Simulation summary

Compound, Space group, Theory, Distance from zinc to the closest atom in its first coordination shell [Å], Maximum first-shell bond length around zinc [Å]
BeCd4Zn3Te8 (beryllium cadmium zinc telluride), "Pm, no. 6", DFT-LDA, 2.576, 2.653
ordered Mg0.5Zn0.5O, "C2/m, no. 12", DFT (PBEsol), 2.127, 2.138
SnZnSeTe, "Pm, no. 6", r2SCAN meta-GGA, 2.389, 2.582
Fe6ZnSi (iron zinc silicide), "P2/m, no. 10", DFT (PBE), 2.469, 3.033
ordered Pb2ZnSe0.5Te2.5, "Pm, no. 6", DFT (PBE), 2.588, 2.740
ordered Mg0.5Cd0.25Zn0.25O, "Pm, no. 6", DFT (PBEsol), 1.962, 2.013
ZnSiN2, P21/c, DFT (PBE), 1.984, 2.118